Simulation summary

crystal & functional & remark & reaction threshold energy from thermochemistry at 0 K [eV] \\
\hline
the gas-phase dissociative electron attachment e⁻ + PH2(OtBu) → PH2⁻ + OtBu & PBE0-D3(BJ)//ωB97X-D3(BJ) & not checked against measurements & 2.04 \\